Mo(110) slab with a p(2×1) array of O adatoms in threefold-coordinated hollows (½ monolayer), surface Mo atom (bonded to O and 10 Mo, and to F of the adsorbate; 1.1 Å below the adsorbate-free surface's top heavy atom) beside intact adsorbed SiF4, at a coverage of 0.89/nm²
functional: r2SCAN ΔSCF on r2SCAN+rVV10 geometries
remark: its lab check passed, but had no case like this; partly dissociated, with a bond stretched by over 18%; at best metastable, as a reacted form is lower
Mo 3d5/2 binding energy (referenced to the Fermi level, calibrated to one measured line): 228.20 eV
Mo 3d5/2 core-level shift with respect to the substrate line: 0.31 eV
Mo 3d5/2 CLS in the initial-state approximation, relative to the substrate peak: 0.46 eV
final-state contribution to the Mo 3d5/2 core-level shift relative to the substrate peak: -0.15 eV